Calculations on the deprotonation of [Si(C₃H₃O₄)(OH)₃(H₂O)] in water to give [Si(C₃H₂O₄)(OH)₃]⁻, H₂O and H⁺ (ligand, in any protonation state: malonate) with PBE0-D3(BJ)/SMD//B3LYP-D4 with 12 explicit outer waters (remark: the same calculation in ωB97M-V/SMD missed its lab check; the method's mean absolute error on like measurements is 2.2 log units) yield a pKa at 25 °C of -1.2.
With r2SCAN-D4/SMD//B3LYP-D4 with 12 explicit outer waters, we obtain for the deprotonation of [NbOCl(OH)₂(H₂O)₂] to [NbOCl(OH)₃(H₂O)]⁻ and H⁺ in aqueous solution (remark: the same calculation in ωB97M-V/SMD missed its lab check; the method's mean absolute error on like measurements is 2.6 log units) a pKa at 25 °C of -0.2.
Calculations on the aqueous equilibrium [WO3(H3SiO4)]⁻ ⇌ [WO3(H2SiO4)]²⁻ + H⁺ (ligand, in any protonation state: silicate) with r2SCAN-D4/SMD//B3LYP-D4 with no outer waters and a literature proton hydration energy (remark: the same calculation in ωB97M-V/SMD missed its lab check; the method's mean absolute error on like measurements is 4.0 log units) yield a pKa at 25 °C of 13.7.
With ωB97M-V/SMD//B3LYP-D4 with no outer waters and a literature proton hydration energy, we obtain for [Ga(C₂H₃O₂)(H₂O)₅]²⁺(aq) ⇌ [Ga(C₂H₃O₂)(OH)(H₂O)₄]⁺(aq) + H⁺(aq) (ligand, in any protonation state: acetate) (remark: this method missed its lab check; the method's mean absolute error on like measurements is 4.1 log units) a pKa at 25 °C of -1.9 and a standard Gibbs energy of reaction at 25 °C of -10.8 kJ/mol.
Calculations on the aqueous equilibrium [Si(OH)4] ⇌ [SiO(OH)3]⁻ + H⁺ with PBE0-D3(BJ)/SMD//B3LYP-D4 with no outer waters and a literature proton hydration energy (remark: the same calculation in ωB97M-V/SMD missed its lab check; the method's mean absolute error on like measurements is 4.1 log units) yield a pKa at 25 °C of 14.9.
Calculations on the reaction [PO₂(OH)₂]⁻(aq) ⇌ [PO₃(OH)]²⁻(aq) + H⁺(aq) with ωB97M-V/C-PCM//B3LYP-D4 with no outer waters and a literature proton hydration energy (remark: the same calculation in ωB97M-V/SMD missed its lab check) yield a pKa at 25 °C of 16.7.
With LC-ωPBE-D3(BJ)/SMD//B3LYP-D4 with no outer waters and a literature proton hydration energy, we obtain for the aqueous equilibrium [CoF3(H2O)2]⁻ ⇌ [CoF3(OH)]²⁻ + H2O + H⁺ (remark: the same calculation in ωB97M-V/SMD missed its lab check; the method's mean absolute error on like measurements is 4.1 log units) a pKa at 25 °C of 12.0.
Calculations on the aqueous equilibrium [Cd(HO2)(H2O)5]⁺ ⇌ [Cd(H2O2)(OH)2(H2O)2] + H2O + H⁺ (ligand, in any protonation state: peroxide) with ωB97M-V/SMD//B3LYP-D4 with no outer waters and a literature proton hydration energy (remark: this method missed its lab check; the method's mean absolute error on like measurements is 4.1 log units; a structure keeps a stray imaginary mode) yield a pKa at 25 °C of 9.8 and a standard Gibbs energy of reaction at 25 °C of 56.0 kJ/mol.
With PBE0-D3(BJ)/SMD//B3LYP-D4 with 12 explicit outer waters, we obtain for the deprotonation of [MoO(O₂)₂(H₂O)₂] to [MoO(O₂)₂(OH)(H₂O)]⁻ and H⁺ in aqueous solution (ligand, in any protonation state: peroxide) (remark: the same calculation in ωB97M-V/SMD missed its lab check; the method's mean absolute error on like measurements is 2.2 log units) a pKa at 25 °C of 2.0.
With ωB97M-V/SMD//B3LYP-D4 with 12 explicit outer waters, we obtain for the aqueous equilibrium [SnF2(OH)2(H2O)2] ⇌ [SnF2(OH)3(H2O)]⁻ + H⁺ (remark: this method missed its lab check; the method's mean absolute error on like measurements is 1.6 log units) a pKa at 25 °C of 4.8 and a standard Gibbs energy of reaction at 25 °C of 27.4 kJ/mol.
Calculations on H⁺ release from H₄P₂O₇ forming H₃P₂O₇⁻ in aqueous medium (ligand, in any protonation state: pyrophosphate) with r2SCAN-D4/SMD//B3LYP-D4 with no outer waters and a literature proton hydration energy (remark: the same calculation in ωB97M-V/SMD missed its lab check; the method's mean absolute error on like measurements is 3.4 log units) yield a pKa at 25 °C of -2.0.
With ωB97M-V/SMD//B3LYP-D4 with 12 explicit outer waters plus a DLPNO-CCSD(T) correction found without them, we obtain for the aqueous equilibrium [Pd(C2H3N3)(H2O)3]²⁺ ⇌ [Pd(C2H3N3)(OH)(H2O)2]⁺ + H⁺ (ligand, in any protonation state: 1,2,4-triazole) (remark: the same calculation in ωB97M-V/SMD missed its lab check; the method's mean absolute error on like measurements is 1.9 log units) a pKa at 25 °C of 3.7.
With r2SCAN-D4/SMD//B3LYP-D4 with 12 explicit outer waters, we obtain for the reaction [Ir(H₂O)₆]³⁺ ⇌ [Ir(OH)(H₂O)₅]²⁺ + H⁺ in aqueous solution (remark: the same calculation in ωB97M-V/SMD missed its lab check; the method's mean absolute error on like measurements is 2.6 log units) a pKa at 25 °C of 0.5.
With r2SCAN-D4/SMD//B3LYP-D4 with no outer waters and a literature proton hydration energy, we obtain for the dissociation of [MoO₂(C₂H₃O₂)(OH)(H₂O)₂] into [MoO₃(C₂H₃O₂)]⁻, H⁺ and 2 H₂O in water (ligand, in any protonation state: acetate) (remark: the same calculation in ωB97M-V/SMD missed its lab check; the method's mean absolute error on like measurements is 4.0 log units) a pKa at 25 °C of -0.1.
Calculations on the aqueous equilibrium [Fe(C2H6O7P2)(OH)(H2O)3] ⇌ [Fe(C2H5O7P2)(OH)(H2O)3]⁻ + H⁺ (ligand, in any protonation state: 1-hydroxyethane-1,1-diphosphonate) with PBE0-D3(BJ)/SMD//B3LYP-D4 with 12 explicit outer waters (remark: the same calculation in ωB97M-V/SMD missed its lab check; the method's mean absolute error on like measurements is 2.2 log units) yield a pKa at 25 °C of 1.3.
With r2SCAN-D4/SMD//B3LYP-D4 with no outer waters and a literature proton hydration energy, we obtain for [Pd(OH)₂(H₂O)₄]²⁺(aq) ⇌ [Pd(OH)₃(H₂O)₃]⁺(aq) + H⁺(aq) (remark: the same calculation in ωB97M-V/SMD missed its lab check; the method's mean absolute error on like measurements is 4.0 log units) a pKa at 25 °C of -8.7.